Computed values

transition-state theory on HSE06-D3(BJ)//r2SCAN+rVV10 predicts that the reaction 2 N (adatoms) → N2(g) (desorption of a group V dimer) at two adatoms in neighbouring hollows (bare N and bare N) on clean Al0.25Ga0.75N(0001) with N adatoms (not counting the cost of moving one adatom there from the 2×2 pattern, 1.04 nm² cell) (remark: not checked against measurements; a higher saddle may lie on the way; a spin crossing wasn't calculated; its electronic state is in doubt; one random arrangement of the alloy) has a log k (base 10, s⁻¹), 700 °C of -0.5, a log k (base 10, s⁻¹), 900 °C of 1.9 and a log k (base 10, s⁻¹), 1100 °C of 3.6.